{"formula": "zinc-blende MgTe(110)", "case": "6.9 Å thick", "xc": "GGA-PBE", "CBM depth below vacuum [eV]": 3.4}